[DFT-HSE06] MgCd2S2Se in #44: computed band gap = 2.39 eV
[DFT-HSE06] Ag-Al compound AgAl3 in #129, (100) face, 5.7 Å thick: computed band gap = 0.00 eV
[HSE06+D3(BJ)] ScSiSe3 in R-3, sheet, 1 layer: computed band gap = 2.18 eV
[DFT-PBEsol] Sr2TeBr2 in #164, (11-20) face, 9.5 Å thick: computed band gap = 2.50 eV
[HSE12s] Mg3Zn9Al2 in Immm: computed band gap = 0.00 eV
[DFT-HSE06] Na4AlGa3P4H4 in #8: computed band gap = 2.79 eV
[DFT-HSE06] Ti-Cu-Sn compound TiCuSn4 in #124: computed band gap = 0.00 eV
[r²SCAN+SOC] Hf3ZrC2N2 in #160: computed band gap = 0.00 eV